Simulation summary

C₄H₄N₆S₅ (P2₁/c); HISS+SOC; conduction-band effective mass: 2.33 mₑ
RbBaP (F4̄3m); r2SCAN; conduction-band effective mass: 0.27 mₑ
Ca₃Bi₃As₂PS₃ (Cm); HSE06; conduction-band effective mass: 0.42 mₑ
Y₃Al₃In₂N₈ (P2/m); r2SCAN; conduction-band effective mass: 0.78 mₑ
Sn₂SiGeO₈ (Pmma); PBEsol; conduction-band effective mass: 0.23 mₑ
Ag2S (Cmcm); r2SCAN; conduction-band effective mass: 0.29 mₑ [measured: Ag2S (P21/c): electron mass 0.2 m_e (300 K)]
Pb₅S₂I₆ (C2/m); rev-vdW-DF2; conduction-band effective mass: 0.45 mₑ
Ge₂PbCl₇F (Cm), with the lattice vectors of Ge₂SnCl₇F; HSE06; conduction-band effective mass: 0.79 mₑ
Li3AuTe2 (I4132); PBEsol; conduction-band effective mass: 0.38 mₑ
Nb₉AsO₂₅ (P4/n); HSE06; conduction-band effective mass: 1.04 mₑ
tetragonal perovskite SrZrO₃, pressure: 6 GPa; TASK; conduction-band effective mass: 0.69 mₑ
tetragonal PbTiO₃; PBEsol (remark: doubtful: it relaxed to a cell whose proportions differ from the given one's by over 8%); conduction-band effective mass: 0.83 mₑ
C₆H₄ClAs₃ (P1̄); LDA; conduction-band effective mass: 0.76 mₑ
CsInS2 (R-3m); AK13; conduction-band effective mass: 0.60 mₑ
ScO₂ (C2/m), -1.2% biaxial strain parallel to (001); TASK; conduction-band effective mass: 1.47 mₑ
AlB2N2P (P3m1); r2SCAN (remark: doubtful); conduction-band effective mass: 0.64 mₑ
Ag2AlGaSe4 (I-4), +1.6% biaxial strain in the (001) plane, other dimensions held; r2SCAN; conduction-band effective mass: 0.13 mₑ
Te₂O₂SeS (Pm), -2% biaxial strain parallel to (001); LDA (remark: doubtful); conduction-band effective mass: 0.27 mₑ
Ba2NCl (R-3m); PBEsol; conduction-band effective mass: 0.56 mₑ
Ti₂Pt₂InSb (I4̄2d), +2.4% biaxial strain parallel to (001); r2SCAN (remark: doubtful); conduction-band effective mass: 0.68 mₑ
CsLaZnF₆ (P312); MGGAC; conduction-band effective mass: 0.66 mₑ
LiTiRhSn (F4̄3m); HSE06 (remark: doubtful); conduction-band effective mass: 7.04 mₑ
C12F8N4O2 (C2/m); MGGAC (remark: doubtful); conduction-band effective mass: 5.01 mₑ
Cu₂MgSiSSe₃ (Cm); PBEsol; conduction-band effective mass: 0.14 mₑ